Calculated properties

rutile GeO2 (space group P42/mnm, No. 136), Ge-site Ni, charge -2, spin 1, about D2h symmetry, nucleus: Ge with 6 O at 1.81 to 1.93 Å, 2.84 Å from the atom with the most spin, mean of 2 alike / r2SCAN on HSE06 geometries / CQ(⁷³Ge) -28.6 MHz / ∫(ρ↑ − ρ↓) dV over the atom's Voronoi cell 0.000 electrons
wurtzite AlN, S–Ge complex (S_{N}–Ge_{Al}), charge +1, spin 1/2, about Cs symmetry, nucleus: Ge with 3 N at 1.90 to 1.91 Å and 1 S at 2.34 Å, part of the defect and with the most spin / r2SCAN on HSE06 geometries (remark: this charge is never the stable one) / CQ(⁷³Ge) 6.68 MHz / ∫(ρ↑ − ρ↓) dV over the atom's Voronoi cell 0.340 electrons